DFT results

F6Li2Mn [P42/mnm]; RPBE; hole mass (harmonic mean over directions) 6.055 m_e; largest spin moment on one atom 2.645 μB